Hf2S3Se (P-3m1) was studied in rev-vdW-DF2, where its formation energy equals -1.6 eV per atom. Cd2ZnSeTe2 (Cm) was studied in r2SCAN, where its formation energy equals -0.6 eV per atom.